DFT-PBEsol run on orthorhombic Ca2Si (Pnma) finished: Debye temperature ΘD from the average sound velocity = 353.1 K
PW91 run on alpha-Ge, (001) biaxial strain, ε = -0.75% (remark: doubtful) finished: density of states within about 0.2 eV of the Fermi energy = 0.025 states/eV per atom